First-principles data

Q: What does DFT-r2SCAN give for LN-type ZnTiO3?
A: The computed E_gap is 3.3 eV.
In the lab, ZnTiO3 (R-3) shows a band gap of 3.06 eV.

Task: estimate the DFT-HSE06 result for Cs2AgAlF6 (space group R-3m).
Answer: computed minimum direct energy gap 5.55 eV

Task: estimate the r²SCAN, from the optical spectrum result for SrPdGa (space group Pnma).
Answer: plasma frequency of the conduction electrons 3.65 eV

Task: estimate the DFT-r2SCAN result for pyrite-type SiAs2 (space group Pa-3).
Answer: solar absorptivity of a planar surface 51 %, negative of the ratio of the real to the imaginary part of the permittivity at 633 nm 0.00, reflectance (633 nm) 50 %, daylight transmittance at a film thickness of 10 nm 19 %, absolute reflectance anisotropy between polarizations at 633 nm 0 points and mean imaginary relative permittivity ε″ due to interband transitions in the 800–2500 nm range 13.3

Q: What does DFT-r2SCAN give for TiNbB4 (space group Pmmm)?
A: The crystallographic density Dx is 5.73 g/cm³, the energy above the lowest-energy combination of other phases is -3 meV/atom, the cohesion energy is 6.93 eV atom⁻¹ and the D(EF) is 0.24 per eV per atom.

Q: What does DFT-r2SCAN give for NaCl-type PaP?
A: The V/N is 22 Å3/atom.

Task: estimate the DFT-r2SCAN result for Li2(BF4)(BH4) (space group P-4).
Answer: magnetization M 0.0 μB per atom

Task: estimate the r²SCAN+rVV10 result for Ti2MoHg (space group Fm-3m).
Answer: ΔEf -0.1 eV atom⁻¹

Q: What does DFT-r2SCAN give for PtZrSe4 (space group P2/c)?
A: The electronic contribution to the dielectric constant is 13.05.

Task: estimate the PBEsol with the coupling to phonons result for Ba2ZnGeSi2 (space group Imm2).
Answer: electronic specific heat coefficient γ 7.48 mJ/(mol K²)

Task: estimate the r²SCAN, of the electrons alone, at long wavelengths result for ordered Cs0.25Li0.75Cl (space group I-4m2).
Answer: optical index n 1.587 and linear birefringence 0.005

Q: What does DFT-HSE06 give for BeTiO3 (space group Cmcm)?
A: The electronic contribution to the dielectric constant is 4.62, the lowest optical phonon frequency ω_opt(Γ) is -96 1/cm and the maximum zone-center phonon frequency with LO-TO splitting is 1192 1/cm.

Q: What does the Bethe-Salpeter equation (on r²SCAN's bands) give for Pb2(BO3)Br (space group P321)?
A: The total oscillator strength per unit volume of the lowest-energy bright exciton is 3.88 per nm³, the exciton singlet–triplet splitting is 198.1 meV, the lowest bright exciton oscillator strength for optimally polarised light is 5.8 per nm³, the Bethe-Salpeter binding energy Eb of the first singlet exciton is 0.485 eV and the energy of the first bright exciton relative to the lowest singlet exciton is 0.000 meV.

Q: What does DFT-r2SCAN give for ordered In0.5Ga0.25Al0.25P (space group I-4)?
A: The ε∞ (r2SCAN) is 8.96.

Task: estimate the DFT-r2SCAN result for Ni3Ga4Ge3 (space group Im-3m).
Answer: V/N 15 Å3/atom

Q: What does DFT-r2SCAN give for MoPoTe (space group Pnma)?
A: The magnetization M is 0.0 μB per atom.

Task: estimate the DFT-r2SCAN result for La3PbC (space group Pm-3m).
Answer: logarithmic average phonon frequency ω_log in r2SCAN 12.1 meV, clean-limit London penetration depth (r2SCAN) 88 nm, clean-limit coherence length 87 nm, relative spread of the superconducting gap Δk across the Fermi surface in r2SCAN 92 % and electron–phonon coupling constant times mean square phonon energy in r2SCAN 274 meV²

Task: estimate the DFT-r2SCAN result for Hg2MoO4·H2O (space group Pbcn).
Answer: crystallographic density Dx 6.00 g/cm³, energy above the lowest-energy combination of other phases 34 meV/atom and cohesion energy 3.79 eV atom⁻¹

Task: estimate the DFT-r2SCAN result for LaPtP (space group I41md).
Answer: ΔEf -1.5 eV atom⁻¹

Q: What does r²SCAN+rVV10 give for In5Sb (space group P6/mmm)?
A: The V/N is 27 Å3/atom.

Task: estimate the DFT-r2SCAN result for DyPdBi (space group F-43m).
Answer: ΔEf -1.1 eV atom⁻¹

Q: What does DFT-r2SCAN give for PbSbO2Cl (space group Cmcm)?
A: The computed E_gap is 2.4 eV.

Q: What does DFT-r2SCAN give for ThRe2Si2 (space group Imma)?
A: The ΔEf is -0.6 eV atom⁻¹.

Q: What does DFT-r2SCAN give for Cs2TiN2 (space group Ibam)?
A: The ΔEf is -0.8 eV atom⁻¹.